Simulation summary

r²SCAN predicts that the fcc Cu Σ5(310)[001] symmetric tilt grain boundary with substitutional Mn (boundary area 0.20 nm² per manganese atom, laterally clamped tension normal to the boundary at 0 K, bicrystal with 40 sites, least width 3.6 Å, boundary spacing 12 Å, clean bicrystal length as gauge length, tension counted positive) (remark: not fully relaxed) has a stress along the loading direction at 18.75% strain of 13.1 GPa, a stress along the loading direction at 19.5% strain of 12.8 GPa and a stress along the loading direction at 21% strain of 12.7 GPa. r²SCAN gives a Zn atom (bonded to 4 O and 1 H; to 4 O without the defect; 1.83 Å from the defect) at an O vacancy holding two H (charge 0; as two H on metals; the missing O was bonded to 3 In and 1 Zn; nearest metals In at 2.0 Å, Zn at 2.3 Å, In at 2.5 Å, In at 2.5 Å and Zn at 2.6 Å) in amorphous In-Ga-Zn oxide (In:Ga:Zn = 2:1:3) (remark: such values missed their lab check; a learned potential made the glass) a ⁶⁷Zn C_Q of 17.2 MHz and an EFG asymmetry parameter η of 0.37. GGA-PBEsol gives the band of the antisymmetric Si-O stretch of O bonded to two Si (one mode per cell) at the reacting site before the step O-SiMe3* + AlCl3 → O-AlCl2* + SiMe3Cl (earlier: SiMe3(NMe2) binds at O-H and loses NMe2 as HNMe2) on α-cristobalite SiO2(101) surface with 4.9 single silanol groups per nm² (1.6 nm² per periodic cell) (remark: such values missed their lab check in r2SCAN+rVV10) a harmonic wavenumber of 1057 1/cm. r²SCAN + transition-state theory gives H at an interstitial site in amorphous In-Sn-Zn oxide (In:Sn:Zn = 1:1:1 at. ratio) (independent structural model 2 with 150 atoms) (remark: a learned potential made the glass; the activation energy is too high, to judge by measurements on In-Ga-Zn oxides) a log10(D [cm²/s]) (q = +1, T = 100 °C) of -20.1, a log10(D [cm²/s]) (q = +1, T = 200 °C) of -16.4, a log10(D [cm²/s]) (q = +1, T = 300 °C) of -14.0 and a log10(D [cm²/s]) (q = +1, T = 400 °C) of -12.3. LC-ωPBE-D3(BJ)/SMD//B3LYP-D4 predicts that the reaction of HF with Si(OH)3(OGeF3) in water to give Si(OH)4 and GeF4 (1 M undissociated species in pure water, implicit solvent only) (remark: checked against only a few measurements; the continuum hydrates HF too weakly) has a Gibbs free energy of reaction at 25 °C of -3.4 kJ mol⁻¹. PBEsol on HSE06 geometries gives the F_O–Ti_Mg complex in rocksalt magnesium monoxide (charge 0, spin 3/2, about Cs symmetry, nucleus: O with 6 Mg at 2.09 to 2.14 Å, 4.58 Å from the atom with the most spin, mean of 2 alike) an isotropic ¹⁷O HFCC of -4.69 MHz, an electron–nuclear dipolar coupling constant T for ¹⁷O (A∥ = A_iso + 2T) of -0.15 MHz, an electric quadrupole interaction constant eQV_zz/h of O-17 of 0.41 MHz and a spin density integrated over the atom's Voronoi cell of 0.003 electrons. r²SCAN predicts that vacancy-mediated migration of palladium in Ni-Al compound Ni2Al3 (P-3m1, #164) (substituting for Ni, as a complex with a vacant Ni site) (remark: this method missed its lab check; the whole cell distorts, so it may depend on the cell's size) has an activation energy for diffusion with a frozen-in vacancy concentration of 2.59 eV. LDA on PBEsol geometries gives randomly distributed substitutional Nb on Al sites in copper dialuminide (I4/mcm, #140) (Al-site fraction 9%, overall site fraction 6.2/100) a density of states at the Fermi level of 0.38 states/(eV atom). PBEsol ΔSCF on r²SCAN+rVV10 geometries predicts that a surface O atom (bonded to 2 H and 2 La; donating 2 H bonds to O; 0.2 Å above the adsorbate-free surface's top heavy atom) beside reacted SiH2I2 (split into H2ISi (on O) and I (on La)) on hydroxylated (0001) surface of hexagonal La2O3 with 10.0 OH groups per nm² (coverage = 0.83/nm2) (remark: its lab check passed, but had no case like this; one of several forms of this termination; the surface is metastable, as it has a lower form; other products may be lower; a little less sure, as it converged slowly) has a BE(O 1s) relative to E_vac of the surface prior to adsorption (single-line experimental calibration) of 536.04 eV. DD-PBE0 gives O at an interstitial site in amorphous In-Ga-Zn oxide (In:Ga:Zn = 4:1:1 at. ratio) (remark: a learned potential made the glass; not checked against measurements, and a related check on crystals missed) a site-to-site variation (standard deviation) of the 0/-2 defect level of 0.19 eV and a width (standard deviation) of the distribution over sites of VBM-referenced (0/-2) transition levels of 0.19 eV. HSE06 ΔSCF on r²SCAN geometries gives the C_B–N_B complex in hexagonal boron nitride (at the measured lattice, charge -1, atom: C with 3 N at 1.28 to 1.42 Å, part of the defect) (remark: such values missed their lab check) a ΔEB(C 1s) relative to C_N (q = -1) of 6.18 eV. HSE06 on r²SCAN geometries gives an O atom (bonded to 1 Ga and 2 Zn; 3.96 Å from the defect) at interstitial H (charge -1; as H on metal; nearest metals Ga at 1.5 Å, Ga at 2.4 Å, Ga at 2.6 Å, Ga at 3.0 Å and Ga at 3.1 Å) in amorphous Ga-Zn-O with Ga:Zn = 5:1 (remark: such values missed their lab check; a learned potential made the glass; usually not the lowest form at this charge) an oxygen-17 quadrupolar coupling C_Q of 4.93 MHz.